At the DFT-r2SCAN level, P on the Se site (site 1 of 3) in Cd₇ZnS₅Se₃ in P3m1 (1 in 9) shows a substitutional energy of 2.17 eV.

At the PET-MAD-S 1.6 (machine-learned potential) level, S on the P site (8-fold site) in Zr₃Pd₄P₄ in Immm (1 in 12) shows a substitutional energy of 0.07 eV.